First-principles data

Calculations on Ti2Sn (Cmmm) with PBEsol yield a calculated energy band gap of 0.0 eV.